First-principles data

Formula	Symmetry	Functional	Net moment [μB/atom]
hexagonal U$_{2}$Mo	-	r²SCAN	0.00
Sr$_{2}$ZnSi	R3m	r²SCAN	0.00
SiCO4	I-4	r²SCAN	0.00
LiEuSb	Pnma	r2SCAN+rVV10	2.33
RbSr$_{2}$Br$_{5}$	I4/mcm	r2SCAN+rVV10	0.00
Cu$_{2}$ZrCl$_{6}$	P$\bar{3}$	HSE06+D3	0.00
TiFePt$_{2}$	P4/mmm	r²SCAN	0.49
Nb$_{2}$W$_{3}$Si$_{3}$	I4/m	GGA-PBE	0.00
CoMn3O4	I-42m	r2SCAN+U	0.25
EuPtCd	Pnma	r²SCAN	2.33
MoBO3	R-3c	r²SCAN	0.00
YSnF7	P21	r2SCAN+rVV10	0.00
NO2I	Pmmn	r2SCAN+D4	0.00
KLi(N$_{3}$)$_{2}$	C2/c	r²SCAN	0.00
Si2As2Te	Cc	r²SCAN	0.00
Ga$_{2}$TeSe$_{2}$	I4$_{1}$md	HSEsol	0.00
BaAl2O4	Imm2	r²SCAN	0.00
perovskite HgMnO$_{3}$	-	r²SCAN	0.00
LiTcO$_{4}$	F$\bar{4}$3m	GGA-PBE	0.00
Cs$_{2}$AlIO$_{6}$	Fm$\bar{3}$m	r2SCAN+rVV10	0.00
Ca$_{2}$NCl	R$\bar{3}$m	HSE	0.00
Mn$_{2}$ZnAl$_{2}$Si$_{2}$	I4/mmm	r²SCAN	0.00
Sr$_{2}$CoRuO$_{6}$	C2/m	r2SCAN+rVV10	0.00
TiFeSb	F$\bar{4}$3m	GGA-PBE	0.32